{"formula": "InMoNb14", "sg": "#123", "case": "neutral interstitial hydrogen, 32-atom cell", "xc": "SOGGA11", "average DOS within approximately ±0.4 eV of the Fermi level [states/eV per atom]": 1.035}
{"formula": "(010) NiMnLa2O6 surface", "sg": "#14", "case": "8.1 Å film", "xc": "HSEsol", "remark": "doubtful: it includes the strain energy of another functional's geometry", "E_surf [J/m²]": 1.46}
{"formula": "K2Fr4ICl5", "sg": "#164", "xc": "DFT (PBEsol)", "C44 [GPa]": 10.83, "excess enthalpy over a mechanical mixture of P-3m1 Fr2KI3 and P-3m1 Fr2KCl3 [meV/atom]": 3.454, "Poisson's ratio (Hill)": 0.304, "longitudinal sound velocity vl (polycrystalline) [km/s]": 2.310, "speed of sound (shear waves, polycrystal) [km/s]": 1.226, "θD from elastic constants [K]": 118.2}
{"formula": "orthorhombic Ga2Se3", "case": "neutral selenium-site vacancy (3-fold site), 45-atom cell, Se-rich", "xc": "HSE06 hybrid DFT", "remark": "doubtful: it includes the strain energy of another functional's geometry", "energy of formation [eV]": 3.17}
{"formula": "epsilon-InSe", "sg": "#187", "case": "manganese-for-indium substitution (site 1 of 2), 1 in 16", "xc": "r²SCAN+rVV10", "substitution energy [eV]": 0.53}
{"formula": "AlScY2O6", "sg": "#148", "case": "lead-for-scandium substitution, 1 in 4", "xc": "MGGAC", "net spin magnetic moment per cell [μ_B]": 0.996, "maximum spin magnetic moment on a single atom [μ_B]": 0.324}
{"formula": "Ir3Ca2Si", "sg": "#166", "case": "neutral calcium-site vacancy, 24-atom cell", "xc": "optB86b-vdW", "average DOS within approximately ±0.4 eV of the Fermi level [states/eV per atom]": 0.781}
{"formula": "SnPb2S2Se", "sg": "#6", "case": "neutral lead-site vacancy (site 3 of 4), 24-atom cell, from the pure elements", "xc": "HSE06 hybrid DFT", "remark": "doubtful: it includes the strain energy of another functional's geometry", "energy of formation [eV]": 1.65}
{"formula": "(11-20) MgBaAsH surface", "sg": "#156", "case": "9.0 Å film", "xc": "TASK", "electron affinity χ [eV]": 0.94}
{"formula": "V2Gd2O7", "sg": "#2", "case": "neutral vanadium-site vacancy (4-fold site), 44-atom cell", "xc": "DFT (PBEsol)", "remark": "not the ground state", "net spin magnetic moment per cell [μ_B]": 59, "maximum spin magnetic moment on a single atom [μ_B]": 6.856}
{"formula": "Bi2CuCs5", "sg": "#166", "case": "neutral bismuth-on-copper antisite, 32-atom cell, from the pure elements", "xc": "DFT (PBEsol)", "remark": "doubtful", "energy of formation [eV]": 0.22}
{"formula": "ZrGa2Al", "sg": "I-4m2", "case": "(100) surface, 3.9 Å film", "xc": "HSE06 hybrid DFT", "calculated VBM–CBM gap [eV]": 0.00}
{"formula": "RuPt2", "sg": "I4/mmm", "xc": "optB88-vdW", "average DOS within approximately ±0.2 eV of the Fermi level [states/eV per atom]": 1.473, "average Fermi velocity [10⁵ m/s]": 3.838}
{"formula": "Zn5SSe3Te", "sg": "R3m", "xc": "r2SCAN meta-GGA", "hole effective mass (harmonic mean over directions) [m_0]": 0.320}
{"formula": "Rb3O4F", "sg": "#139", "xc": "DFT-LDA", "average DOS within approximately ±0.2 eV of the Fermi level [states/eV per atom]": 1.428}
{"formula": "Sr2SiO4", "sg": "#70", "xc": "MACE-MPA-0 (machine-learned potential)", "V/N [Å^3/atom]": 15.7}
{"formula": "RuTiSr2O6", "sg": "#225", "case": "neutral titanium-on-strontium antisite, 40-atom cell", "xc": "HSE12", "net spin magnetic moment per cell [μ_B]": 6, "maximum spin magnetic moment on a single atom [μ_B]": 1.244}
{"formula": "ZrTi4Co", "sg": "P4/mmm", "case": "Hf substituting for Zr, 1 in 4", "xc": "MACE-MPA-0 (machine-learned potential)", "substitution energy [eV]": 0.09}
{"formula": "Pb6SSeTe4", "sg": "#1", "case": "neutral sulfur interstitial, 36-atom cell, from the pure elements", "xc": "DFT-LDA", "remark": "doubtful: it includes the strain energy of another functional's geometry", "energy of formation [eV]": 0.25}
{"formula": "ZnSn3Cd2O6", "sg": "#8", "case": "neutral oxygen-site vacancy (next to 1 Cd, 2 Sn and 1 Zn), 24-atom cell", "xc": "HSE06+D3(BJ)", "calculated width of the largest electronic gap close to EF [eV]": 1.512, "calculated HOMO-LUMO energy gap ΔEHL [eV]": 1.512}
{"formula": "PtCo", "case": "(10-10) surface slab, about 9 Å thick, with Al for the outermost Pt", "xc": "DFT (PBEsol)", "vacuum work function [eV]": 5.04}
{"formula": "ZrNbMoN3", "sg": "P-3m1", "xc": "r²SCAN+SOC", "average DOS within approximately ±0.4 eV of the Fermi level [states/eV per atom]": 0.397}
{"formula": "Cu2O3", "sg": "Cmmm", "case": "neutral Cu vacancy (site 1 of 3), 30-atom cell, Cu-rich", "xc": "r2SCAN meta-GGA", "energy of formation [eV]": 4.84}
{"formula": "(10-10) Cu2RhMg3 surface", "sg": "#164", "case": "7.6 Å film", "xc": "r²SCAN+D3(BJ)-ATM", "average DOS within approximately ±0.2 eV of the Fermi level [states/eV per atom]": 0.337}